DFT results

compound, case, method, remark, result
Co(iPr-dad)2 adsorbed on Co/Si-terminated CoSi2(110), "iPr-dad: 1,4-diisopropyl-1,4-diazabutadiene", optB88-vdW//rev-vdW-DF2, the same calculation in rev-vdW-DF2 missed its lab check on binding energies, "harmonic-oscillator adsorption free energy at 10 Pa, 200 °C -0.20 eV; harmonic-oscillator adsorption free energy at 10 Pa, 300 °C 0.14 eV; harmonic-oscillator adsorption free energy at 10 Pa, 400 °C 0.48 eV"
m-hafnia, "titanium–nitrogen defect pair (Ti_Hf–N_i), net spin 0 μB at charge -1 and 1 μB at charge -2, in a metastable form at charge -2", HISS, one charge is never the lowest (negative U); this method missed its lab check, (-1/-2) double acceptor level above the valence band 4.47 eV; (-1/-2) double acceptor level below the conduction band 2.10 eV